Simulation summary

TASK run on interstitial H near the interface of SiO2 on Si(001) (model 2), 7.3 Å into the Si from interface 1, bonded to 2 Si at charge +1, bonded to 1 Si at charge -1 (remark: one site in one model; a metastable level in HSE06; the same calculation in HSE06 missed its lab check) finished: +1/0 CTL with respect to the VBM of Si = 0.73 eV